DFT results

crystal  space group  case  functional  remark  result
ilmenite-type CuVO3  R-3, rhombohedral  substitutional Mo impurity at the vanadium site  r²SCAN with HSE06 band edges  -  number of unpaired electrons in the +1 charge state 0.00; number of unpaired electrons in the 0 charge state 1; number of unpaired electrons in the -1 charge state 0.00
ordered Ga0.25Al0.75N  Cm, monoclinic  antisite N on the Ga sublattice  r²SCAN with HSE06 band edges  -  number of unpaired electrons in the +2 charge state 0.00; number of unpaired electrons in the +1 charge state 1; number of unpaired electrons in the 0 charge state 0.00; number of unpaired electrons in the -1 charge state 1; number of unpaired electrons in the -2 charge state 0.00; number of unpaired electrons in the -3 charge state 1
InNbO4  P2/c, monoclinic  substitutional vanadium impurity at the Nb site  r²SCAN with HSE06 band edges  -  number of unpaired electrons in the +4 charge state 0.00; number of unpaired electrons in the +3 charge state 1; number of unpaired electrons in the +2 charge state 0.00; number of unpaired electrons in the 0 charge state 0.00; number of unpaired electrons in the -1 charge state 1; number of unpaired electrons in the -2 charge state 2
Bi2Se2S  R3m, rhombohedral  substitutional vanadium impurity at the Bi site, site 3a at 0 0 0.2  r²SCAN+rVV10 with HSE06 band edges  -  number of unpaired electrons in the +2 charge state 0.00; number of unpaired electrons in the +1 charge state 1; number of unpaired electrons in the 0 charge state 2; number of unpaired electrons in the -1 charge state 3
NaNdTiO4  P4/nmm  O vacancy, site 2c at 0.25 0.25 0.91  r²SCAN with HSE06 band edges  The perfect crystal gains by a distortion that a defect or a carrier set off in another calculation, so it is probably unstable at 0 K, and these numbers are for the undistorted form  number of unpaired electrons in the +2 charge state 0.00; number of unpaired electrons in the +1 charge state 1; number of unpaired electrons in the 0 charge state 0.00
Li3DySb2  P-3m1  Cr on Li's site, site 2d at 1/3 2/3 0.15  r²SCAN with HSE06 band edges  -  number of unpaired electrons in the 0 charge state 5
C20H14O2  P-1, triclinic  O vacancy  r²SCAN+rVV10 with HSE06 band edges  -  number of unpaired electrons in the +1 charge state 1; number of unpaired electrons in the 0 charge state 2
monazite-type BiPO4  -  substitutional Fe impurity at the Bi site  r²SCAN with HSE06 band edges  further charges may be stable  number of unpaired electrons in the +1 charge state 4; number of unpaired electrons in the 0 charge state 5; number of unpaired electrons in the -1 charge state 4; number of unpaired electrons in the -2 charge state 3
IrSbS  Pbca, orthorhombic  substitutional As impurity at the S site  r²SCAN with HSE06 band edges  -  number of unpaired electrons in the 0 charge state 1; number of unpaired electrons in the -1 charge state 0.00
AgBSe2  I-42d  B vacancy  r²SCAN with HSE06 band edges  -  number of unpaired electrons in the +1 charge state 0.00; number of unpaired electrons in the -1 charge state 0.00; number of unpaired electrons in the -2 charge state 1; number of unpaired electrons in the -3 charge state 0.00
AgAlSeS  Cc, monoclinic  substitutional Ni impurity at the Al site  r²SCAN with HSE06 band edges  further charges may be stable  number of unpaired electrons in the 0 charge state 3; number of unpaired electrons in the -1 charge state 2
CuPt-ordered Ga0.5Al0.5As  R3m, rhombohedral  As vacancy, site 3a at 0 0 0.62  r²SCAN with HSE06 band edges  further charges may be stable  number of unpaired electrons in the +3 charge state 0.00; number of unpaired electrons in the +1 charge state 0.00; number of unpaired electrons in the -1 charge state 0.00; number of unpaired electrons in the -2 charge state 1; number of unpaired electrons in the -3 charge state 0.00
chalcopyrite MgSnP2  -  antisite Mg on the Sn sublattice  r²SCAN with HSE06 band edges  further charges may be stable  number of unpaired electrons in the -1 charge state 1; number of unpaired electrons in the -2 charge state 0.00
AlTaO4  C2/m  Cl on O's site, site 4i at 0.14 0 0.03  r²SCAN with HSE06 band edges  -  number of unpaired electrons in the +1 charge state 0.00; number of unpaired electrons in the 0 charge state 1
ordered Cd0.75Zn0.25Te  I-42m, tetragonal  Zn vacancy  r²SCAN+rVV10 with HSE06 band edges  -  number of unpaired electrons in the 0 charge state 0.00; number of unpaired electrons in the -1 charge state 1; number of unpaired electrons in the -2 charge state 0.00
LiNbCl6  R-3  Li vacancy  r²SCAN+rVV10 with HSE06 band edges  The perfect crystal gains by a distortion that a defect or a carrier set off in another calculation, so it is probably unstable at 0 K, and these numbers are for the undistorted form  number of unpaired electrons in the +1 charge state 0.00; number of unpaired electrons in the 0 charge state 1; number of unpaired electrons in the -1 charge state 0.00
ScGeSbO6  P4_2nm, tetragonal  substitutional N impurity at the O site, site 4c at 0.18 0.18 0.49  r²SCAN with HSE06 band edges  -  number of unpaired electrons in the 0 charge state 1; number of unpaired electrons in the -1 charge state 0.00
Mg2ZnO3  Cmc2_1, orthorhombic  substitutional N impurity at the O site, site 4a at 0 0.33 0.89  r²SCAN with HSE06 band edges  -  number of unpaired electrons in the +1 charge state 2; number of unpaired electrons in the 0 charge state 1; number of unpaired electrons in the -1 charge state 0.00
tetragonal Zn2TiO4  -  substitutional Al impurity at the Ti site  r²SCAN with HSE06 band edges  -  number of unpaired electrons in the +1 charge state 0.00; number of unpaired electrons in the 0 charge state 1; number of unpaired electrons in the -1 charge state 0.00
antifluorite K2Te  -  Cu at an interstitial site  r²SCAN+rVV10 with HSE06 band edges  -  number of unpaired electrons in the +1 charge state 0.00; number of unpaired electrons in the 0 charge state 1; number of unpaired electrons in the -1 charge state 0.00
Sr6ScAl(BO3)6  R-3  O vacancy, site 18f at 0.01 0.26 0.19  r²SCAN with HSE06 band edges  -  number of unpaired electrons in the +2 charge state 0.00; number of unpaired electrons in the 0 charge state 0.00; number of unpaired electrons in the -1 charge state 1; number of unpaired electrons in the -2 charge state 0.00
Rb4Th2(P2Se6)3  P-1, triclinic  Se vacancy, site 2i at 0.27 0.03 0.98  r²SCAN+rVV10 with HSE06 band edges  further charges may be stable; From another starting structure this defect rearranged the whole cell, so a lower form exists, its energies are upper limits, and its levels may be wrong  number of unpaired electrons in the +1 charge state 1; number of unpaired electrons in the 0 charge state 0.00
InGa2N3  Cmc2_1, orthorhombic  N interstitial  r²SCAN with HSE06 band edges  further charges may be stable  number of unpaired electrons in the +3 charge state 0.00; number of unpaired electrons in the +2 charge state 1; number of unpaired electrons in the +1 charge state 2; number of unpaired electrons in the 0 charge state 1
α-Al2O3  -  substitutional Fe impurity at the Al site  r²SCAN with HSE06 band edges  -  number of unpaired electrons in the +2 charge state 3; number of unpaired electrons in the +1 charge state 2; number of unpaired electrons in the 0 charge state 5; number of unpaired electrons in the -1 charge state 4; number of unpaired electrons in the -2 charge state 3